formula & space group & system & method & result \\
\hline
V4Mo4Cr & I4/mmm & (110) surface, 19.2 Å film & PBEsol & density of states within about 0.2 eV of the Fermi level 0.736 states/eV per atom \\
AlGa$_{2}$Mn$_{3}$ & Cmmm, orthorhombic & - & HSE06 & density of states within about 0.2 eV of the Fermi level 0.383 states/eV per atom; spin polarisation near the Fermi level -39.92 %; largest spin moment on one atom 3.750 μB \\
Mo$_{4}$Nb$_{3}$W$_{2}$ & P$\bar{3}$m1, trigonal & (10$\bar{1}$0) surface plane, 7.8 Å thick film & HSE06 & density of states within about 0.2 eV of the Fermi level 0.623 states/eV per atom \\
HfSb$_{2}$ & I4/mcm, tetragonal & (101) surface plane, 11.3 Å thick film & r2SCAN & density of states within about 0.2 eV of the Fermi level 0.365 states/eV per atom \\
Ca$_{6}$GePd$_{2}$ & P$\bar{6}$2m, hexagonal & (10$\bar{1}$0) surface plane, 6.7 Å thick film & PBEsol & density of states within about 0.2 eV of the Fermi level 0.980 states/eV per atom \\
Ag$_{7}$Cu$_{3}$ & P4/mmm, tetragonal & - & optB88-vdW & density of states within about 0.2 eV of the Fermi level 0.281 states/eV per atom \\
ScTi$_{2}$Zn$_{6}$ & P6/mmm, hexagonal & (10$\bar{1}$0) surface plane, 6.4 Å thick film & PBEsol & density of states within about 0.2 eV of the Fermi level 1.165 states/eV per atom \\
Mg6RhBi2 & P-62m & (10-10) surface, 7.0 Å film & optB88-vdW & density of states within about 0.2 eV of the Fermi level 0.241 states/eV per atom \\